Simulation summary

| compound | space group | functional | remark | result |
|---|---|---|---|---|
| Ba₂Cr₂CsF₁₁ | I4/mmm, tetragonal | r²SCAN+U | - | net magnetic moment 0.00 μB/atom |
| (10-10) Os₃Ta surface | P6₃/mmc, hexagonal | DFT-r2SCAN | - | work function 5.06 eV |
| Fe₁₃Ge₃ | Pm-3m, cubic | DFT-r2SCAN | - | largest atomic moment 2.89 μB; magnetisation 2.02 T; size of the spin polarisation at Fermi level 48 %; lead of parallel spins over the best other order 101 meV per magnetic atom |
| MgO₁₂P₃Ti₂ | R-3c, rhombohedral | DFT-HSE06 | the magnetic order is undecided | largest atomic moment 0.36 μB; magnetisation 0.05 T; lead of parallel spins over the best other order 0.0 meV per magnetic atom |